Simulation summary

With r2SCAN+rVV10, we obtain for a C atom (bonded to H and 2 C, and to Si of the surface) of intact adsorbed RuCp2 on bare β-Si3N4(0001) (coverage 0.67 per nm²) (remark: the surface is metastable, as it has a lower form; partly dissociated, with a bond stretched by over 18%) a bond length C-H of 1.10 Å, a shortest bond length C-C of 1.47 Å, a longest bond length C-C of 1.56 Å, a bond length C-Si (to the surface) of 1.89 Å and a height above the adsorbate-free surface's top heavy atom of 1.2 Å.
With r2SCAN+rVV10, we obtain for a C atom (bonded to 3 H and C) of intact adsorbed Pt(MeCp)Me3 on InGaZnO4 (amorphous, 6.9 surface OH per nm²) (surface concentration Γ = 0.86 nm⁻²) (remark: one small patch, and a learned potential made the glass; the surface is metastable, as it has a lower form; partly dissociated, with a bond stretched by over 18%; a bond of the surface opens) a bond length C-H of 1.09 Å, a bond length C-C of 1.49 Å and a height above the adsorbate-free surface's top heavy atom of 2.7 Å.
With r2SCAN+rVV10, we obtain for a C atom (in a molecule with no bond to the surface; bonded to 3 H and Si; one of 3 alike) of intact adsorbed SiMe3(NMe2) on H_fcc/Ru(0001) at θ_H = 1 (surface concentration Γ = 0.99 nm⁻²) a bond length C-H of 1.09 Å, a bond length C-Si of 1.86 Å and a height above the adsorbate-free surface's top heavy atom of 4.0 Å.
Calculations on a C atom (in C5H4N; bonded to H and 2 C; 3.7 Å above the adsorbate-free surface's top heavy atom) of reacted pyridine (split into C5H4N (on O and Pt) and H (on Pt)) on (2×2) phase of fcc-site O on Pt(111) at 1/4 ML coverage (surface concentration Γ = 0.94 nm⁻²) with r2SCAN+rVV10 (remark: other products may be lower) yield a bond length C-H of 1.08 Å, a shortest bond length C-C of 1.37 Å and a longest bond length C-C of 1.40 Å.